Computed values

DFT-LDA run on In2Al (Fddd), neutral In vacancy (13-fold site), 36-atom cell finished: D(E) averaged from about 0.4 eV below to about 0.4 eV above E_F = 0.453 states/eV per atom
DFT (PBEsol) run on Mn3Co (I4/mmm), neutral Mn vacancy (site 1 of 3), 32-atom cell (remark: doubtful) finished: D(E) averaged from about 0.4 eV below to about 0.4 eV above E_F = 1.154 states/eV per atom, spin polarisation in the vicinity of the Fermi level = 9.35 %, total magnetization of the cell = 2.564 μB, highest spin magnetic moment among all atomic sites = 1.971 μB
rVV10 run on monoclinic PtS3SnTe (Cm, #8), substitutional As on the Te site (site 1 of 2), 1 of 4 replaced finished: D(E) averaged from about 0.4 eV below to about 0.4 eV above E_F = 0.296 states/eV per atom
MGGAC run on tetragonal Hf5Sb2Sn (I4/mcm, #140) finished: D(E) averaged from about 0.4 eV below to about 0.4 eV above E_F = 0.648 states/eV per atom
DFT (PBEsol) run on hexagonal Cu15PdSr16 (P-6m2, #187) finished: D(E) averaged from about 0.4 eV below to about 0.4 eV above E_F = 0.581 states/eV per atom
DFT (r2SCAN) run on hexagonal Co2Ga4Hf3 (P-6, #174) finished: D(E) averaged from about 0.4 eV below to about 0.4 eV above E_F = 0.467 states/eV per atom
DFT (r2SCAN) run on A15 niobium-germanium, substitutional Sc on the Ge site, Sc doping level: 12.5% finished: D(E) averaged from about 0.4 eV below to about 0.4 eV above E_F = 0.950 states/eV per atom
DFT-LDA run on orthorhombic AlO5Ti2 (Cmcm, #63) finished: D(E) averaged from about 0.4 eV below to about 0.4 eV above E_F = 0.454 states/eV per atom